CuCsO (space group Cmcm) by the Bethe-Salpeter equation (on r2SCAN's bands) → binding energy of the lowest singlet exciton by the Bethe-Salpeter equation 0.506 eV, height of the first bright exciton above the lowest singlet 0.000 meV, total oscillator strength of the first bright exciton 1.42 per nm³, best-polarised oscillator strength of the first bright exciton 4.3 per nm³, height of the lowest singlet exciton above the lowest triplet 45.1 meV
KBeAs (space group C2/m) by the Bethe-Salpeter equation (on r2SCAN's bands) → binding energy of the lowest singlet exciton by the Bethe-Salpeter equation 0.183 eV, height of the first bright exciton above the lowest singlet 0.000 meV, separation of the lowest singlet from the first that isn't dark 0.000 meV, height of the lowest singlet exciton above the lowest triplet 7.4 meV
Sillén-type BaBiO2Br (space group Cmcm) by the Bethe-Salpeter equation (on r2SCAN's bands) → binding energy of the lowest singlet exciton by the Bethe-Salpeter equation 0.750 eV, height of the first bright exciton above the lowest singlet 384 meV, total oscillator strength of the first bright exciton 1.23 per nm³, best-polarised oscillator strength of the first bright exciton 3.7 per nm³, height of the lowest singlet exciton above the lowest triplet 203.6 meV